First-principles data

At the r²SCAN+D3(BJ) level, C3H3BrO2 (Cmc21) (remark: doubtful) shows a harmonic average of the effective mass of holes over crystal directions of 5.351 m₀. According to PBEsol, CdSnTe₂ (R3m) has an enthalpy of formation of -0.14 eV/atom. According to rMS-RPBEl, CuGePS (R3m) (remark: doubtful: it includes the strain energy of another functional's geometry) has an enthalpy of formation of -0.15 eV/atom. At the BEEF-vdW level, CoRu₇W₂ (P3m1) (+4.5% shear strain between [1-100] and [0001]) shows a DOS near EF (about ±0.2 eV) of 0.923 states/eV per atom, a spin polarization near EF of -3.10 % and a maximum spin magnetic moment on a single atom of 0.631 Bohr magnetons. According to r2SCAN, Pd₇Sn₃ (C2/m) has a volume per atom of 16.5 Å^3/atom. At the PET-OMat-S (machine-learned potential) level, I₆K₂Sn (Fm3̄m) shows an enthalpy of formation of -0.96 eV/atom. At the PBEsol level, Bi₈Te₃ (R3̄m) (-1% biaxial strain in the (0001) plane) shows a volume per atom of 33.7 Å^3/atom. According to r2SCAN, CuPdSn₄ (P4/mmm) (on the lattice of PdAgSn4) has a C33 of 75.51 GPa, a C44 of 10.73 GPa, a Hill-averaged Poisson ratio of 0.385, a speed of sound (longitudinal, polycrystalline) of 3.147 km/s, a transverse wave speed cT in a polycrystalline solid of 1.363 km/s and an elastic-constant Debye temperature TD of 158.8 K.